Relaxed structures from a DFT study of the reaction SiHCl2* → SiHCl* + Cl* (decomposition of an adsorbed fragment; the group's Cl moves to a surface Si atom that is bonded to its site, and its Si atom bonds to a surface Si atom that is bonded to its site) at neighbouring atoms of two dimers in one row (Si-SiHCl2 and Si-H) on otherwise clean Si(001)-2×1

They can include metastable forms and reference structures, such as a clean host or a free molecule. Learned potentials proposed many of the starting structures, and made any amorphous part.

A slab (Cl2H34Si113), relaxed in r2SCAN+rVV10 with the first 64 atoms held:
149
Lattice="15.3748 0 0 0 15.3748 0 0 0 25" pbc="T T F"
H 1.922 0.789 6
H 5.766 0.789 6
H 9.609 0.789 6
H 13.453 0.789 6
H 1.922 3.055 6
H 5.766 3.055 6
H 9.609 3.055 6
H 13.453 3.055 6
H 1.922 4.633 6
H 5.766 4.633 6
H 9.609 4.633 6
H 13.453 4.633 6
H 1.922 6.899 6
H 5.766 6.899 6
H 9.609 6.899 6
H 13.453 6.899 6
H 1.922 8.476 6
H 5.766 8.476 6
H 9.609 8.476 6
H 13.453 8.476 6
H 1.922 10.742 6
H 5.766 10.742 6
H 9.609 10.742 6
H 13.453 10.742 6
H 1.922 12.32 6
H 5.766 12.32 6
H 9.609 12.32 6
H 13.453 12.32 6
H 1.922 14.586 6
H 5.766 14.586 6
H 9.609 14.586 6
H 13.453 14.586 6
Si 1.922 1.922 6.968
Si 5.766 1.922 6.968
Si 9.609 1.922 6.968
Si 13.453 1.922 6.968
Si 1.922 5.766 6.968
Si 5.766 5.766 6.968
Si 9.609 5.766 6.968
Si 13.453 5.766 6.968
Si 1.922 9.609 6.968
Si 5.766 9.609 6.968
Si 9.609 9.609 6.968
Si 13.453 9.609 6.968
Si 1.922 13.453 6.968
Si 5.766 13.453 6.968
Si 9.609 13.453 6.968
Si 13.453 13.453 6.968
Si 0 1.922 8.327
Si 3.844 1.922 8.327
Si 7.687 1.922 8.327
Si 11.531 1.922 8.327
Si 0 5.766 8.327
Si 3.844 5.766 8.327
Si 7.687 5.766 8.327
Si 11.531 5.766 8.327
Si 0 9.609 8.327
Si 3.844 9.609 8.327
Si 7.687 9.609 8.327
Si 11.531 9.609 8.327
Si 0 13.453 8.327
Si 3.844 13.453 8.327
Si 7.687 13.453 8.327
Si 11.531 13.453 8.327
Si 3.872 0.003 9.696
Si 7.647 0.003 9.705
Si 11.53 0.006 9.706
Si 15.313 0.001 9.68
Si 3.889 3.837 9.664
Si 7.657 3.841 9.667
Si 11.597 3.832 9.669
Si 15.358 3.841 9.682
Si 3.865 7.694 9.677
Si 7.648 7.692 9.686
Si 11.575 7.701 9.669
Si 15.331 7.69 9.672
Si 3.9 11.528 9.683
Si 7.664 11.527 9.691
Si 11.558 11.522 9.706
Si 15.344 11.531 9.689
Si 1.893 0 10.94
Si 1.949 3.842 10.94
Si 9.63 3.812 10.897
Si 1.903 7.687 10.94
Si 9.625 7.725 10.929
Si 1.943 11.532 10.938
Si 9.58 0.017 11.023
Si 9.6 11.505 10.998
Si 13.427 0.003 11.137
Si 5.766 3.827 11.102
Si 13.48 3.838 11.131
Si 5.742 7.704 11.12
Si 13.454 7.695 11.117
Si 5.784 11.521 11.145
Si 13.461 11.529 11.148
Si 5.756 0.007 11.163
Si 9.706 5.758 12.124
Si 1.913 1.921 12.268
Si 9.565 1.973 12.334
Si 1.943 5.765 12.267
Si 1.919 9.61 12.265
Si 9.59 13.437 12.311
Si 1.917 13.453 12.266
Si 9.572 9.578 12.353
Si 5.739 5.757 12.461
Si 13.503 5.773 12.508
Si 13.462 9.599 12.548
Si 13.457 13.457 12.548
Si 5.755 1.947 12.569
Si 13.454 1.925 12.55
Si 5.764 9.6 12.57
Si 5.751 13.444 12.552
Si 7.853 5.76 13.479
Si 11.461 5.777 13.686
Si 0.103 1.813 13.809
Si 3.723 2.038 13.804
Si 11.416 1.965 13.792
Si 3.763 5.657 13.799
Si 0.128 5.872 13.794
Si 0.11 9.492 13.805
Si 11.438 9.592 13.809
Si 3.73 9.72 13.799
Si 3.727 13.344 13.802
Si 7.771 13.416 13.806
Si 11.429 13.435 13.798
Si 0.106 13.559 13.802
Si 7.753 2.027 13.887
Si 7.759 9.537 13.891
Si 2.85 0.003 14.536
Si 0.995 3.842 14.538
Si 2.866 7.683 14.531
Si 0.985 11.526 14.538
Si 8.433 0.015 14.886
Si 10.737 0.015 14.878
Si 10.796 7.635 14.921
Si 10.809 3.92 14.953
Si 8.409 4.049 14.995
Si 8.413 7.496 14.97
Si 8.388 11.501 15.049
Si 10.789 11.513 14.969
Si 3.221 3.851 15.265
Si 0.642 7.678 15.263
Si 3.208 11.531 15.264
Si 0.629 15.372 15.262
H 6.122 5.777 16.249
Si 7.605 5.786 16.433
H 7.887 11.545 16.452
Cl 11.592 3.989 16.878
Cl 7.975 5.799 18.462

A slab (Cl2H34Si113), relaxed in r2SCAN+rVV10 with the first 64 atoms held:
149
Lattice="15.3748 0 0 0 15.3748 0 0 0 25" pbc="T T F"
H 1.922 0.789 6
H 5.766 0.789 6
H 9.609 0.789 6
H 13.453 0.789 6
H 1.922 3.055 6
H 5.766 3.055 6
H 9.609 3.055 6
H 13.453 3.055 6
H 1.922 4.633 6
H 5.766 4.633 6
H 9.609 4.633 6
H 13.453 4.633 6
H 1.922 6.899 6
H 5.766 6.899 6
H 9.609 6.899 6
H 13.453 6.899 6
H 1.922 8.476 6
H 5.766 8.476 6
H 9.609 8.476 6
H 13.453 8.476 6
H 1.922 10.742 6
H 5.766 10.742 6
H 9.609 10.742 6
H 13.453 10.742 6
H 1.922 12.32 6
H 5.766 12.32 6
H 9.609 12.32 6
H 13.453 12.32 6
H 1.922 14.586 6
H 5.766 14.586 6
H 9.609 14.586 6
H 13.453 14.586 6
Si 1.922 1.922 6.968
Si 5.766 1.922 6.968
Si 9.609 1.922 6.968
Si 13.453 1.922 6.968
Si 1.922 5.766 6.968
Si 5.766 5.766 6.968
Si 9.609 5.766 6.968
Si 13.453 5.766 6.968
Si 1.922 9.609 6.968
Si 5.766 9.609 6.968
Si 9.609 9.609 6.968
Si 13.453 9.609 6.968
Si 1.922 13.453 6.968
Si 5.766 13.453 6.968
Si 9.609 13.453 6.968
Si 13.453 13.453 6.968
Si 0 1.922 8.327
Si 3.844 1.922 8.327
Si 7.687 1.922 8.327
Si 11.531 1.922 8.327
Si 0 5.766 8.327
Si 3.844 5.766 8.327
Si 7.687 5.766 8.327
Si 11.531 5.766 8.327
Si 0 9.609 8.327
Si 3.844 9.609 8.327
Si 7.687 9.609 8.327
Si 11.531 9.609 8.327
Si 0 13.453 8.327
Si 3.844 13.453 8.327
Si 7.687 13.453 8.327
Si 11.531 13.453 8.327
Si 3.874 0.004 9.697
Si 7.646 0.005 9.707
Si 11.525 0.007 9.708
Si 15.311 0.001 9.68
Si 3.894 3.837 9.668
Si 7.666 3.84 9.675
Si 11.598 3.831 9.671
Si 15.361 3.84 9.681
Si 3.862 7.694 9.677
Si 7.639 7.692 9.68
Si 11.573 7.702 9.665
Si 15.332 7.69 9.67
Si 3.9 11.527 9.684
Si 7.66 11.526 9.688
Si 11.56 11.522 9.703
Si 15.347 11.53 9.687
Si 1.951 3.84 10.94
Si 9.64 3.808 10.914
Si 1.901 7.685 10.941
Si 9.616 7.73 10.913
Si 1.944 11.529 10.94
Si 1.893 15.371 10.937
Si 9.577 0.026 11.031
Si 9.598 11.505 10.986
Si 13.423 0.001 11.136
Si 5.772 3.83 11.11
Si 13.484 3.835 11.129
Si 5.739 7.704 11.122
Si 13.452 7.696 11.112
Si 5.785 11.522 11.147
Si 13.464 11.529 11.143
Si 5.758 0.011 11.169
Si 9.699 5.769 12.113
Si 1.913 1.917 12.263
Si 1.942 5.762 12.267
Si 1.917 9.607 12.268
Si 9.568 9.581 12.335
Si 9.588 13.434 12.296
Si 1.916 13.451 12.266
Si 9.568 1.975 12.372
Si 5.739 5.762 12.47
Si 13.505 5.773 12.499
Si 13.462 9.6 12.541
Si 13.456 13.454 12.545
Si 13.457 1.922 12.55
Si 5.76 1.95 12.583
Si 5.762 9.599 12.572
Si 5.751 13.445 12.553
Si 7.859 5.774 13.482
Si 11.463 5.769 13.67
Si 0.104 1.803 13.801
Si 3.719 2.033 13.804
Si 11.439 1.969 13.825
Si 3.757 5.655 13.802
Si 0.123 5.876 13.791
Si 0.107 9.489 13.808
Si 11.428 9.599 13.78
Si 3.728 9.716 13.804
Si 3.726 13.34 13.804
Si 7.777 13.423 13.8
Si 11.421 13.422 13.78
Si 0.104 13.556 13.802
Si 7.753 2.037 13.922
Si 7.764 9.545 13.89
Si 0.981 3.838 14.521
Si 2.862 7.68 14.536
Si 0.983 11.523 14.539
Si 2.847 15.373 14.535
Si 8.429 0.015 14.9
Si 10.726 0.005 14.852
Si 10.802 3.929 14.932
Si 10.816 7.636 14.918
Si 8.412 4.083 15.013
Si 8.418 7.5 14.969
Si 8.389 11.509 15.049
Si 10.784 11.508 14.974
Si 3.195 3.846 15.254
Si 0.637 7.676 15.268
Si 3.206 11.528 15.266
Si 0.626 15.368 15.262
H 7.882 11.549 16.45
Si 7.836 5.825 16.59
Cl 5.786 5.885 16.902
Cl 11.575 7.559 16.858
H 8.453 5.829 17.944

A slab (Cl2H34Si113), relaxed in r2SCAN+rVV10 with the first 64 atoms held:
149
Lattice="15.3748 0 0 0 15.3748 0 0 0 25" pbc="T T F"
H 1.922 0.789 6
H 5.766 0.789 6
H 9.609 0.789 6
H 13.453 0.789 6
H 1.922 3.055 6
H 5.766 3.055 6
H 9.609 3.055 6
H 13.453 3.055 6
H 1.922 4.633 6
H 5.766 4.633 6
H 9.609 4.633 6
H 13.453 4.633 6
H 1.922 6.899 6
H 5.766 6.899 6
H 9.609 6.899 6
H 13.453 6.899 6
H 1.922 8.476 6
H 5.766 8.476 6
H 9.609 8.476 6
H 13.453 8.476 6
H 1.922 10.742 6
H 5.766 10.742 6
H 9.609 10.742 6
H 13.453 10.742 6
H 1.922 12.32 6
H 5.766 12.32 6
H 9.609 12.32 6
H 13.453 12.32 6
H 1.922 14.586 6
H 5.766 14.586 6
H 9.609 14.586 6
H 13.453 14.586 6
Si 1.922 1.922 6.968
Si 5.766 1.922 6.968
Si 9.609 1.922 6.968
Si 13.453 1.922 6.968
Si 1.922 5.766 6.968
Si 5.766 5.766 6.968
Si 9.609 5.766 6.968
Si 13.453 5.766 6.968
Si 1.922 9.609 6.968
Si 5.766 9.609 6.968
Si 9.609 9.609 6.968
Si 13.453 9.609 6.968
Si 1.922 13.453 6.968
Si 5.766 13.453 6.968
Si 9.609 13.453 6.968
Si 13.453 13.453 6.968
Si 0 1.922 8.327
Si 3.844 1.922 8.327
Si 7.687 1.922 8.327
Si 11.531 1.922 8.327
Si 0 5.766 8.327
Si 3.844 5.766 8.327
Si 7.687 5.766 8.327
Si 11.531 5.766 8.327
Si 0 9.609 8.327
Si 3.844 9.609 8.327
Si 7.687 9.609 8.327
Si 11.531 9.609 8.327
Si 0 13.453 8.327
Si 3.844 13.453 8.327
Si 7.687 13.453 8.327
Si 11.531 13.453 8.327
Si 3.866 0 9.688
Si 11.561 -0.001 9.683
Si 15.32 0.001 9.678
Si 3.894 3.844 9.675
Si 7.664 3.844 9.678
Si 11.582 3.842 9.688
Si 15.345 3.842 9.689
Si 3.869 7.687 9.692
Si 7.644 7.69 9.692
Si 11.551 7.687 9.689
Si 15.317 7.685 9.679
Si 3.893 11.532 9.674
Si 7.656 11.53 9.674
Si 11.581 11.533 9.685
Si 15.349 11.533 9.685
Si 7.647 15.372 9.689
Si 1.896 0.001 10.943
Si 1.944 3.844 10.938
Si 9.618 3.847 10.945
Si 1.895 7.686 10.942
Si 1.944 11.532 10.939
Si 9.612 11.523 10.931
Si 9.595 7.696 10.97
Si 9.605 15.362 10.956
Si 5.755 -0.001 11.138
Si 13.443 0.006 11.137
Si 5.782 3.846 11.12
Si 5.754 7.69 11.149
Si 13.436 7.679 11.137
Si 5.776 11.532 11.121
Si 13.47 11.541 11.142
Si 13.468 3.838 11.154
Si 1.923 1.925 12.268
Si 9.673 1.92 12.265
Si 1.921 5.763 12.268
Si 9.64 5.761 12.279
Si 1.924 9.61 12.266
Si 9.612 9.627 12.274
Si 9.64 13.43 12.265
Si 1.923 13.452 12.268
Si 5.75 1.931 12.531
Si 5.754 5.751 12.543
Si 5.756 9.626 12.543
Si 13.474 9.609 12.528
Si 5.755 13.449 12.537
Si 13.455 13.466 12.549
Si 13.441 1.914 12.566
Si 13.448 5.762 12.559
Si 0.106 1.815 13.801
Si 7.788 1.926 13.77
Si 11.415 1.917 13.832
Si 3.736 2.038 13.805
Si 3.733 5.653 13.805
Si 11.413 5.673 13.81
Si 7.792 5.771 13.785
Si 0.105 5.87 13.804
Si 0.111 9.502 13.802
Si 11.443 9.633 13.752
Si 3.735 9.724 13.802
Si 7.799 9.655 13.767
Si 3.737 13.341 13.803
Si 7.795 13.409 13.77
Si 11.422 13.52 13.793
Si 0.107 13.564 13.803
Si 2.863 0.001 14.533
Si 0.991 3.842 14.54
Si 2.858 7.69 14.533
Si 0.987 11.534 14.54
Si 8.812 15.36 14.533
Si 8.83 3.844 14.573
Si 8.411 7.713 14.916
Si 10.865 7.679 14.907
Si 8.451 11.534 15.024
Si 10.861 11.559 14.967
Si 11.005 0.011 15.211
Si 11.031 3.808 15.233
Si 0.643 0.003 15.256
Si 3.218 3.845 15.274
Si 0.636 7.686 15.258
Si 3.213 11.532 15.268
H 7.93 11.553 16.421
Si 9.646 7.785 16.875
Cl 11.651 11.53 16.891
H 9.628 9.067 17.621
Cl 9.589 6.203 18.178

A slab (Cl2H34Si113), relaxed in r2SCAN+rVV10 with the first 64 atoms held:
149
Lattice="15.3748 0 0 0 15.3748 0 0 0 25" pbc="T T F"
H 1.922 0.789 6
H 5.766 0.789 6
H 9.609 0.789 6
H 13.453 0.789 6
H 1.922 3.055 6
H 5.766 3.055 6
H 9.609 3.055 6
H 13.453 3.055 6
H 1.922 4.633 6
H 5.766 4.633 6
H 9.609 4.633 6
H 13.453 4.633 6
H 1.922 6.899 6
H 5.766 6.899 6
H 9.609 6.899 6
H 13.453 6.899 6
H 1.922 8.476 6
H 5.766 8.476 6
H 9.609 8.476 6
H 13.453 8.476 6
H 1.922 10.742 6
H 5.766 10.742 6
H 9.609 10.742 6
H 13.453 10.742 6
H 1.922 12.32 6
H 5.766 12.32 6
H 9.609 12.32 6
H 13.453 12.32 6
H 1.922 14.586 6
H 5.766 14.586 6
H 9.609 14.586 6
H 13.453 14.586 6
Si 1.922 1.922 6.968
Si 5.766 1.922 6.968
Si 9.609 1.922 6.968
Si 13.453 1.922 6.968
Si 1.922 5.766 6.968
Si 5.766 5.766 6.968
Si 9.609 5.766 6.968
Si 13.453 5.766 6.968
Si 1.922 9.609 6.968
Si 5.766 9.609 6.968
Si 9.609 9.609 6.968
Si 13.453 9.609 6.968
Si 1.922 13.453 6.968
Si 5.766 13.453 6.968
Si 9.609 13.453 6.968
Si 13.453 13.453 6.968
Si 0 1.922 8.327
Si 3.844 1.922 8.327
Si 7.687 1.922 8.327
Si 11.531 1.922 8.327
Si 0 5.766 8.327
Si 3.844 5.766 8.327
Si 7.687 5.766 8.327
Si 11.531 5.766 8.327
Si 0 9.609 8.327
Si 3.844 9.609 8.327
Si 7.687 9.609 8.327
Si 11.531 9.609 8.327
Si 0 13.453 8.327
Si 3.844 13.453 8.327
Si 7.687 13.453 8.327
Si 11.531 13.453 8.327
Si 3.87 0.003 9.694
Si 7.635 0.003 9.7
Si 11.526 0.007 9.705
Si 15.314 0.001 9.68
Si 3.893 3.835 9.667
Si 7.66 3.84 9.669
Si 11.603 3.833 9.667
Si 15.361 3.841 9.683
Si 3.863 7.694 9.675
Si 7.648 7.693 9.687
Si 11.573 7.701 9.67
Si 15.329 7.69 9.673
Si 3.905 11.529 9.685
Si 7.665 11.527 9.692
Si 11.562 11.522 9.704
Si 15.347 11.531 9.69
Si 1.892 -0.001 10.94
Si 1.953 3.841 10.942
Si 9.64 3.815 10.895
Si 1.902 7.687 10.939
Si 9.624 7.728 10.933
Si 1.946 11.533 10.94
Si 9.57 0.02 11.011
Si 9.607 11.503 10.994
Si 13.425 0.003 11.133
Si 5.77 3.82 11.108
Si 13.483 3.838 11.131
Si 5.739 7.704 11.117
Si 13.451 7.695 11.121
Si 13.462 11.529 11.148
Si 5.749 0.007 11.164
Si 5.789 11.527 11.152
Si 9.702 5.759 12.127
Si 1.915 1.919 12.27
Si 9.541 1.975 12.329
Si 1.942 5.765 12.267
Si 1.918 9.609 12.264
Si 9.562 13.439 12.297
Si 1.919 13.454 12.269
Si 9.567 9.581 12.359
Si 13.457 1.921 12.548
Si 5.736 5.757 12.455
Si 13.502 5.771 12.512
Si 13.458 13.461 12.545
Si 5.768 1.938 12.578
Si 5.762 9.599 12.566
Si 13.46 9.6 12.552
Si 5.765 13.451 12.562
Si 7.845 5.752 13.475
Si 11.459 5.768 13.691
Si 0.105 1.811 13.812
Si 3.73 2.032 13.804
Si 11.415 1.978 13.788
Si 3.763 5.657 13.798
Si 0.128 5.872 13.796
Si 0.111 9.492 13.805
Si 11.435 9.599 13.816
Si 3.729 9.719 13.798
Si 3.734 13.347 13.804
Si 11.423 13.416 13.787
Si 7.784 13.487 13.827
Si 0.106 13.561 13.807
Si 7.766 1.948 13.907
Si 7.75 9.542 13.894
Si 2.854 0.001 14.544
Si 0.997 3.841 14.539
Si 2.866 7.682 14.531
Si 0.985 11.527 14.538
Si 10.447 0.009 14.565
Si 10.779 7.634 14.905
Si 10.766 3.919 14.955
Si 8.369 4.022 14.98
Si 8.397 7.491 14.969
Si 8.348 11.528 15.035
Si 10.749 11.515 14.973
Si 8.244 0.006 15.204
Si 3.224 3.848 15.261
Si 0.642 7.679 15.264
Si 3.208 11.531 15.26
Si 0.628 15.372 15.269
H 6.114 5.778 16.252
Si 7.598 5.77 16.427
H 7.864 11.556 16.444
Cl 11.552 3.968 16.879
Cl 7.98 5.78 18.454

A slab (Cl2H34Si113), relaxed in r2SCAN+rVV10 with the first 64 atoms held:
149
Lattice="15.3748 0 0 0 15.3748 0 0 0 25" pbc="T T F"
H 1.922 0.789 6
H 5.766 0.789 6
H 9.609 0.789 6
H 13.453 0.789 6
H 1.922 3.055 6
H 5.766 3.055 6
H 9.609 3.055 6
H 13.453 3.055 6
H 1.922 4.633 6
H 5.766 4.633 6
H 9.609 4.633 6
H 13.453 4.633 6
H 1.922 6.899 6
H 5.766 6.899 6
H 9.609 6.899 6
H 13.453 6.899 6
H 1.922 8.476 6
H 5.766 8.476 6
H 9.609 8.476 6
H 13.453 8.476 6
H 1.922 10.742 6
H 5.766 10.742 6
H 9.609 10.742 6
H 13.453 10.742 6
H 1.922 12.32 6
H 5.766 12.32 6
H 9.609 12.32 6
H 13.453 12.32 6
H 1.922 14.586 6
H 5.766 14.586 6
H 9.609 14.586 6
H 13.453 14.586 6
Si 1.922 1.922 6.968
Si 5.766 1.922 6.968
Si 9.609 1.922 6.968
Si 13.453 1.922 6.968
Si 1.922 5.766 6.968
Si 5.766 5.766 6.968
Si 9.609 5.766 6.968
Si 13.453 5.766 6.968
Si 1.922 9.609 6.968
Si 5.766 9.609 6.968
Si 9.609 9.609 6.968
Si 13.453 9.609 6.968
Si 1.922 13.453 6.968
Si 5.766 13.453 6.968
Si 9.609 13.453 6.968
Si 13.453 13.453 6.968
Si 0 1.922 8.327
Si 3.844 1.922 8.327
Si 7.687 1.922 8.327
Si 11.531 1.922 8.327
Si 0 5.766 8.327
Si 3.844 5.766 8.327
Si 7.687 5.766 8.327
Si 11.531 5.766 8.327
Si 0 9.609 8.327
Si 3.844 9.609 8.327
Si 7.687 9.609 8.327
Si 11.531 9.609 8.327
Si 0 13.453 8.327
Si 3.844 13.453 8.327
Si 7.687 13.453 8.327
Si 11.531 13.453 8.327
Si 3.872 0.003 9.695
Si 7.635 0.003 9.702
Si 11.521 0.007 9.707
Si 15.312 0 9.678
Si 3.898 3.835 9.671
Si 7.668 3.839 9.677
Si 11.604 3.832 9.668
Si 15.365 3.84 9.681
Si 3.861 7.694 9.675
Si 7.638 7.692 9.681
Si 11.572 7.702 9.666
Si 15.33 7.691 9.671
Si 3.905 11.529 9.687
Si 7.662 11.528 9.692
Si 11.562 11.522 9.702
Si 15.35 11.531 9.688
Si 1.954 3.839 10.941
Si 9.65 3.811 10.909
Si 1.9 7.685 10.94
Si 9.616 7.728 10.915
Si 1.947 11.53 10.942
Si 1.892 15.371 10.936
Si 9.566 0.022 11.02
Si 9.604 11.506 10.989
Si 13.421 0.001 11.13
Si 5.777 3.822 11.118
Si 13.487 3.837 11.126
Si 5.736 7.704 11.119
Si 13.45 7.697 11.115
Si 13.464 11.528 11.142
Si 5.751 0.01 11.169
Si 5.789 11.528 11.156
Si 9.698 5.768 12.119
Si 1.914 1.915 12.265
Si 1.941 5.762 12.266
Si 1.916 9.606 12.268
Si 9.562 9.581 12.336
Si 9.561 13.437 12.301
Si 1.917 13.453 12.267
Si 9.545 1.974 12.355
Si 13.46 1.92 12.541
Si 5.736 5.762 12.466
Si 13.504 5.772 12.502
Si 13.46 9.602 12.544
Si 13.459 13.458 12.541
Si 5.773 1.94 12.592
Si 5.761 9.597 12.57
Si 5.764 13.453 12.567
Si 7.852 5.769 13.481
Si 11.463 5.77 13.677
Si 0.102 1.802 13.802
Si 3.724 2.026 13.803
Si 11.437 1.985 13.807
Si 3.756 5.656 13.8
Si 0.124 5.877 13.79
Si 0.106 9.489 13.808
Si 11.422 9.603 13.781
Si 3.728 9.715 13.803
Si 3.73 13.346 13.805
Si 11.427 13.413 13.785
Si 7.784 13.494 13.833
Si 0.104 13.558 13.804
Si 7.77 1.956 13.936
Si 7.758 9.547 13.891
Si 0.98 3.838 14.517
Si 2.862 7.68 14.537
Si 0.982 11.524 14.537
Si 2.845 15.373 14.545
Si 10.469 0.015 14.571
Si 10.759 3.927 14.916
Si 10.809 7.638 14.923
Si 8.37 4.052 14.996
Si 8.411 7.495 14.97
Si 8.35 11.531 15.036
Si 10.748 11.511 14.967
Si 8.264 0.007 15.21
Si 3.193 3.843 15.245
Si 0.637 7.676 15.269
Si 3.204 11.53 15.262
Si 0.618 15.369 15.271
H 7.866 11.549 16.446
Si 7.828 5.803 16.578
Cl 5.778 5.883 16.892
Cl 11.57 7.566 16.862
H 8.445 5.802 17.933

A slab (Cl2H34Si113), relaxed in r2SCAN+rVV10 with the first 64 atoms held:
149
Lattice="15.3748 0 0 0 15.3748 0 0 0 25" pbc="T T F"
H 1.922 0.789 6
H 5.766 0.789 6
H 9.609 0.789 6
H 13.453 0.789 6
H 1.922 3.055 6
H 5.766 3.055 6
H 9.609 3.055 6
H 13.453 3.055 6
H 1.922 4.633 6
H 5.766 4.633 6
H 9.609 4.633 6
H 13.453 4.633 6
H 1.922 6.899 6
H 5.766 6.899 6
H 9.609 6.899 6
H 13.453 6.899 6
H 1.922 8.476 6
H 5.766 8.476 6
H 9.609 8.476 6
H 13.453 8.476 6
H 1.922 10.742 6
H 5.766 10.742 6
H 9.609 10.742 6
H 13.453 10.742 6
H 1.922 12.32 6
H 5.766 12.32 6
H 9.609 12.32 6
H 13.453 12.32 6
H 1.922 14.586 6
H 5.766 14.586 6
H 9.609 14.586 6
H 13.453 14.586 6
Si 1.922 1.922 6.968
Si 5.766 1.922 6.968
Si 9.609 1.922 6.968
Si 13.453 1.922 6.968
Si 1.922 5.766 6.968
Si 5.766 5.766 6.968
Si 9.609 5.766 6.968
Si 13.453 5.766 6.968
Si 1.922 9.609 6.968
Si 5.766 9.609 6.968
Si 9.609 9.609 6.968
Si 13.453 9.609 6.968
Si 1.922 13.453 6.968
Si 5.766 13.453 6.968
Si 9.609 13.453 6.968
Si 13.453 13.453 6.968
Si 0 1.922 8.327
Si 3.844 1.922 8.327
Si 7.687 1.922 8.327
Si 11.531 1.922 8.327
Si 0 5.766 8.327
Si 3.844 5.766 8.327
Si 7.687 5.766 8.327
Si 11.531 5.766 8.327
Si 0 9.609 8.327
Si 3.844 9.609 8.327
Si 7.687 9.609 8.327
Si 11.531 9.609 8.327
Si 0 13.453 8.327
Si 3.844 13.453 8.327
Si 7.687 13.453 8.327
Si 11.531 13.453 8.327
Si 3.867 0 9.687
Si 7.631 -0.001 9.687
Si 11.547 0.001 9.686
Si 15.319 0.002 9.678
Si 3.902 3.841 9.678
Si 7.67 3.841 9.683
Si 11.59 3.843 9.685
Si 15.354 3.844 9.688
Si 3.865 7.687 9.688
Si 7.642 7.689 9.692
Si 11.55 7.687 9.689
Si 15.314 7.686 9.681
Si 3.9 11.534 9.676
Si 7.659 11.532 9.676
Si 11.586 11.531 9.68
Si 15.358 11.532 9.682
Si 1.895 0.001 10.94
Si 1.951 3.843 10.941
Si 9.634 3.841 10.945
Si 1.893 7.687 10.941
Si 1.95 11.534 10.94
Si 9.623 11.525 10.929
Si 9.595 7.695 10.968
Si 9.585 15.367 10.956
Si 13.433 0.01 11.129
Si 5.789 3.834 11.131
Si 13.476 3.847 11.147
Si 5.748 7.689 11.143
Si 13.431 7.68 11.141
Si 5.781 11.542 11.13
Si 13.477 11.533 11.131
Si 5.744 15.373 11.148
Si 1.926 1.921 12.267
Si 9.612 1.92 12.282
Si 1.918 5.765 12.268
Si 9.639 5.757 12.271
Si 1.92 9.611 12.266
Si 9.607 9.628 12.275
Si 9.573 13.433 12.257
Si 1.924 13.455 12.269
Si 5.749 5.751 12.535
Si 5.75 9.623 12.534
Si 13.468 9.613 12.535
Si 13.474 13.463 12.525
Si 5.769 1.923 12.556
Si 13.455 1.921 12.553
Si 13.443 5.762 12.564
Si 5.772 13.452 12.557
Si 11.431 13.436 13.737
Si 0.111 1.815 13.803
Si 7.794 1.809 13.822
Si 3.739 2.027 13.805
Si 11.433 2.035 13.82
Si 3.733 5.654 13.805
Si 11.403 5.671 13.81
Si 7.788 5.758 13.764
Si 0.102 5.872 13.805
Si 0.108 9.501 13.803
Si 11.432 9.638 13.76
Si 3.734 9.722 13.8
Si 7.786 9.653 13.759
Si 3.74 13.345 13.802
Si 7.809 13.509 13.802
Si 0.11 13.564 13.804
Si 10.489 0.037 14.54
Si 0.992 3.845 14.539
Si 2.856 7.689 14.535
Si 0.988 11.532 14.538
Si 2.854 15.372 14.538
Si 8.74 3.795 14.578
Si 8.402 7.704 14.901
Si 10.855 7.678 14.907
Si 10.781 11.546 14.979
Si 8.373 11.562 15.004
Si 8.278 15.348 15.246
Si 0.631 0.002 15.265
Si 3.216 3.84 15.266
Si 10.959 3.847 15.278
Si 0.631 7.687 15.261
Si 3.212 11.534 15.263
H 7.886 11.541 16.413
Si 9.621 7.781 16.868
Cl 11.59 11.579 16.896
H 9.6 9.066 17.607
Cl 9.567 6.205 18.179
